amorphous multicomponent oxide with In, Ga and Zn cations in a mole ratio of 1:3:6, O atom (of those within 4 Å) whose 1s level changes most at an O vacancy (charge 0) by r2SCAN with a full core hole (remark: such values missed their lab check; a learned potential made the glass; some sites may ionize in a larger cell; some sites include a lasting rearrangement of the glass) -> scatter (1σ) of the shift of the centroid of the O K-edge absorption (over 33 sites) 0.14 eV, shift of the centroid of the O K-edge absorption (relative to the same atom without the defect, mean over the 3 sites where it's bonded to 1 Ga and 2 Zn) -0.08 eV, shift of the centroid of the O K-edge absorption (relative to the same atom without the defect, mean over the 9 sites where it's bonded to 1 Ga and 3 Zn) -0.01 eV, shift of the centroid of the O K-edge absorption (relative to the same atom without the defect, mean over the 5 sites where it's bonded to 1 In, 1 Ga and 2 Zn) -0.15 eV, shift of the centroid of the O K-edge absorption (relative to the same atom without the defect, mean over the 3 sites where it's bonded to 1 In and 3 Zn) -0.08 eV